DFT results

## Pt1 S2 (P-3m1)
HSE06+D3 results
formation energy: -0.42 eV per atom
lab value: formation enthalpy -108.8 kJ/mol

## Sb7 Se17 Ti4 (P3)
r²SCAN+D4 results
formation energy: -0.64 eV per atom

## Bi2 Mn3 O11 Y1 (Pn-3)
DFT-r2SCAN results
formation energy: -2.06 eV per atom

## Rh1 Te5 Y6 (C2/m)
r²SCAN+rVV10 results
formation energy: -1.49 eV per atom

## Cu1 Ga1 Pt2 (Cmcm), non-spin-polarized
DFT-r2SCAN results
formation energy: -0.52 eV per atom

## Cd1 Cu16 O24 Sr7 (P2/m)
r²SCAN+U results
formation energy: -1.50 eV per atom

## As1 Cu6 Mg4 O12 Ta1 (C2/m)
DFT-r2SCAN results
formation energy: -1.88 eV per atom

## Cs1 Hf16 Sb9 Si16 Te7 (Cm)
r²SCAN+rVV10 results
formation energy: -0.67 eV per atom